Simulation summary

1. trigonal HfSTe in No. 156, free-standing 2D crystal, 1 layer: vdW-DF-C09 E_f -1.20 eV per atom
2. monoclinic CdGeI4 in No. 6: MACE-MPA-0+D3(BJ) (machine-learned potential) E_f -0.78 eV per atom